First-principles data

| Compound | Space group | Theory | Remark | Formation energy from the elements [eV/atom] |
|---|---|---|---|---|
| Ta2Mn3Si | R-3m | WC | - | -0.5 |
| ZrSn3S7Se | P3m1 | LDA | doubtful: it includes the strain energy of another functional's geometry | -0.8 |
| In2AlGaSe4 | C2 | HSE06 | - | -0.7 |
| ordered HgSi0.5Ge0.5P0.5As1.5 | P1 | MS0 | doubtful: it includes the strain energy of another functional's geometry | 0.0 |
| TiNi5 | Cmmm | MACE-MPA-0 (machine-learned potential) | - | -0.3 |
| CaYLiS3 | C2/m | WC | doubtful: it includes the strain energy of another functional's geometry | -2.1 |
| ordered In0.4Al0.6Sb | Imm2 | PBEsol | - | -0.1 |
| CdGaAsSe | R3m | TPSS | - | -0.4 |
| ordered Pb2Cd0.5Hg0.5S2Se | P1 | PET-OMat-S (machine-learned potential) | - | -0.4 |
| BaSrCaF6 | Imm2 | r²SCAN+rVV10 | doubtful: it includes the strain energy of another functional's geometry | -4.2 |
| MgScZr2N | P4/mmm | PBEsol | - | -0.8 |
| Sn2GeSi9 | P3m1 | LAK | - | 0.2 |
| Sn7Ge3PbSi | P3m1 | LAK | doubtful: it includes the strain energy of another functional's geometry | 0.1 |
| Hf3Zr2TiSn2 | Fmmm | GAM | - | -0.3 |
| NaAuF4 | I4/mcm | r²SCAN+D3(BJ) | - | -1.9 |
| In2Ti2O7 | C2/m | N12 | doubtful: it includes the strain energy of another functional's geometry | -2.3 |
| Ga2AlPAs2 | P3m1 | PBEsol | - | -0.4 |
| CuScTe2 | I-42d | r2SCAN | - | -0.8 |
| LiK2Rb2F5 | C2/m | rMS-RPBEl | doubtful: it includes the strain energy of another functional's geometry | -2.5 |
| AgInSnTe4 | I-4 | HSE06 | - | -0.3 |
| HfZr2Ti3Al6 | C2/m | rMS-RPBEl | - | -0.4 |
| AgCdAsO4 | I-4 | r2SCAN | - | -1.1 |
| ordered GaTe0.5S0.5 | R3m | LDA | doubtful: it includes the strain energy of another functional's geometry | -0.3 |
| SiGe3 | Cmcm | r2SCAN | - | 0.0 |
| ErIrSi3 | I4mm | PBEsol | - | -0.8 |
| ordered ZrTaSi0.5Ge0.5 | Imma | PET-OMat-S (machine-learned potential) | - | -0.7 |
| Rb2HfFBr5 | I4mm | PBEsol | - | -2.0 |
| ordered Ta2Ge0.5Si0.5N | P-6m2 | r2SCAN | - | -0.6 |
| Ge7C | Pmm2 | PBEsol | - | 0.3 |
| MgHfBi | P4/nmm | PBEsol | - | -0.3 |
| ordered CaAuAs0.5P0.5 | C2/m | BEEF-vdW | - | -0.8 |
| Ta2Rh | I4/mcm | LDA | - | -0.3 |